Within DFT (PBEsol), Co5Se8 (F-43m) is found to have a volume of 17.3 Å³ per atom.